Simulation summary

r²SCAN+rVV10//rev-vdW-DF2 predicts that the carbon-depositing step CH2C(O)CHC(C)O* → CH2C(O)CHCO* + C* on the (0001) face of ruthenium (remark: the same calculation in rev-vdW-DF2 missed its lab check) has an activation energy from the adsorbed reactant of 0.94 eV.
rev-vdW-DF2 predicts that the reaction Mo((CH3)3CN)Cl* → Mo((CH3)3CN)* + Cl* on Mo(110) (remark: this method missed its lab check) has an activation energy from the adsorbed reactant of 0.36 eV.
r²SCAN+rVV10//rev-vdW-DF2 predicts that NCCN* → 2 CN* on Rh(211) (remark: the same calculation in rev-vdW-DF2 missed its lab check; the slab's lower magnetic state isn't used) has an activation energy from the adsorbed reactant of 0.29 eV.